Simulation summary

RPBE on r²SCAN geometries run on substitutional B on the Ta site in amorphous Ta50N32O18, averaged over sites (remark: not checked against measurements; a learned potential made the glass; only 2 sites gave a value; sites were chosen for an easy hop of the host's atom) finished: barrier to hop into a neighbouring Ta vacancy = 1.28 eV
DFT (r2SCAN) run on substitutional Bi on the Ta site in amorphous TaB2, averaged over sites (remark: not checked against measurements; a learned potential made the glass; other atoms move most in some hops; only 2 sites gave a value; sites were chosen for an easy hop of the host's atom) finished: barrier to hop into a neighbouring Ta vacancy = 1.04 eV